a shorted capacitor of polar (Pca21) Hf0.5Zr0.5O2 (001) between O-ended IrO2(100) electrodes, 8 cation planes thick, ordered alloy, rutile IrO2 strained to fit the film, abrupt single-domain model, polarization counted from cubic fluorite, with 1 O removed for each outermost cation at its top interface, polarized toward the top interface, at the interface that the polarization points away from by r2SCAN+rVV10 (remark: not checked against measurements; some inner layers became tetragonal or distorted; an electrode reconstructed; the film reconstructed here) -> N_contacts/A for Hf(film)–Ir(electrode) 6.3 per nm², minimum distance between Hf in the film and Ir in the electrode 3.04 angstrom, average Hf–Ir contact length (Hf in the film, Ir in the electrode) 3.21 angstrom